rhombohedral BaHgSe₂ (space group #166) | SevenNet-l3i5 (machine-learned potential) | lowest optical phonon at the zone centre (negative if imaginary): 44.08 cm⁻¹